According to HSE06, α-HfNI has a theoretical least direct gap of 2.64 eV and a theoretical band gap with spin-orbit coupling of 2.54 eV.

At the r²SCAN level, HfAl2Si (I-4m2, no. 119) shows a density of 6.75 g/cm³, a cohesive energy of 4.93 eV/atom and a states at Fermi level of 0.229 per eV per atom.

At the r2SCAN+D4 level, VO2(IO3) (Cc) shows a volume of 13.7 Å³/atom.

At the r²SCAN level, LiZn5Ti12O30(010) surface (Cm, no. 8) shows a surface energy of 0.88 J/m2.

According to r²SCAN, helium at an interstitial site in CaNi9Rh3Ge2As5 (Pm, no. 6) (remark: in a cell of 40 atoms) has a binding energy of one added He atom of -0.42 eV and a volume that one added He atom takes up of 2.2 Å³.

At the r2SCAN+rVV10 level, MoGa6Al7Sb6As7P (R3, no. 146) shows a volume of 25.3 Å³/atom.

According to r²SCAN, RbIrGe (P4/nmm, no. 129) has a theoretical band gap of 0.00 eV.

At the r²SCAN level, TlRh2O4 (R-3m) shows a magnetic moment of 0.00 μB/atom.

At the r2SCAN+U level, TiVO4 (C2/m, no. 12) shows a largest atomic moment of 0.79 μB and a lead of parallel spins over the best other order of 2 meV per magnetic atom.

According to r²SCAN, ScHf(10-13) surface (P-6m2, no. 187) has a surface energy of 1.71 J/m2.

At the DD-r2SCANH level, β-Al2TiO5 (Cmcm, no. 63) shows a theoretical band gap of 6.03 eV.

According to r2SCAN, against HSE06's band edges, interstitial H in LiGaGeO4 (R3) has a defect's donor level, below the conduction-band bottom of 0.89 eV, a defect's acceptor level, above the valence-band top of 4.36 eV, a defect's deepest level, from the nearer band edge of 0.89 eV and a formation energy of interstitial H⁺ at the valence-band top, from H2 gas of -2.36 eV.

At the HSE06 level, BaPb3Co5Mn3F24 (P1, no. 1) shows a largest atomic moment of 4.25 μB, a magnetisation of 0.08 T and a lead of parallel spins over the best other order of -27 meV per magnetic atom.

According to r²SCAN, La4IrCd6Sn6 (Im-3m, no. 229) has a volume of 25.2 Å³/atom.

According to r²SCAN, full-Heusler Fe2VGa has a formation energy of -0.16 eV/atom.

At the r2SCAN+rVV10 level, the (01-1) surface of Tl4SiCS6 (P-1) (remark: perhaps lowered by a distortion) shows a surface energy of 0.27 J/m2.